First-principles data

crystal	symmetry	case	theory	remark	result
Fe7Al2	P-3m1	at 2.5 GPa	DFT-r2SCAN	-	density of states within about 0.2 eV of the Fermi level 0.511 states/eV per atom; spin polarisation near the Fermi level -29.12 %; largest spin moment on one atom 2.524 μB
CeZnCd	P-62m	-	HSE12s	-	density of states within about 0.2 eV of the Fermi level 0.553 states/eV per atom; spin polarisation near the Fermi level -4.96 %; largest spin moment on one atom 1.080 μB
SrAu2	P6/mmm	in the unit cell of BaAu2	HSE12s	-	density of states within about 0.2 eV of the Fermi level 0.306 states/eV per atom; mean Fermi velocity 9.031 10⁵ m/s
HfWMn4	F-43m	in the unit cell of TiWMn4	DFT-r2SCAN	-	density of states within about 0.2 eV of the Fermi level 1.360 states/eV per atom
A15 Ta3Au	-	under uniaxial strain of -2.4% in the [110] direction	TASK	-	density of states within about 0.2 eV of the Fermi level 1.190 states/eV per atom
Pt6GeSi2	Fmmm	-0.8% (001) biaxial strain	DFT-PBEsol	-	density of states within about 0.2 eV of the Fermi level 0.263 states/eV per atom; energy relative to the unstrained cell 2.933 meV/atom; mean in-plane stress, positive in tension -3.477 GPa
Cu3AsS4	P-43m	under uniaxial strain of +3% in the [001] direction	PBEsol+D3(BJ)	-	density of states within about 0.2 eV of the Fermi level 0.334 states/eV per atom
CrB-type ScSi	Cmcm	-	DFT-PBEsol	-	density of states within about 0.2 eV of the Fermi level 0.524 states/eV per atom; mean Fermi velocity 4.274 10⁵ m/s
Sr2LiAuIn4	Amm2	-	HLE17	-	density of states within about 0.2 eV of the Fermi level 0.465 states/eV per atom
TiSiGe	Fdd2	-	DFT-PBEsol	-	density of states within about 0.2 eV of the Fermi level 0.367 states/eV per atom
Ti5Mo4Al	P4/mmm	-	r2SCAN+rVV10	-	density of states within about 0.2 eV of the Fermi level 1.272 states/eV per atom
InAl3N2As2	Cm	at 1.5 GPa	DFT-PBEsol	-	density of states within about 0.2 eV of the Fermi level 0.075 states/eV per atom
Mg6Rh2Pt	P-3m1	(0001) plane strained biaxially by +2%, remaining dimensions unchanged	SCAN	-	density of states within about 0.2 eV of the Fermi level 0.289 states/eV per atom
Co3CuAl4	P3m1	on the lattice of Co3CuIn4	DFT-HSE06	doubtful: a control may not isolate what it is meant to, or may not be quite as described	density of states within about 0.2 eV of the Fermi level 0.377 states/eV per atom; spin polarisation near the Fermi level -16.63 %; largest spin moment on one atom 2.218 μB
Ti3TaCd2C2	P3m1	in the unit cell of Ti3TaIn2C2	HISS+SOC	-	density of states within about 0.2 eV of the Fermi level 0.378 states/eV per atom
Ru6CoNi3	P4mm	-1.2% (001) biaxial strain	SOGGA	-	density of states within about 0.2 eV of the Fermi level 1.335 states/eV per atom; spin polarisation near the Fermi level -4.52 %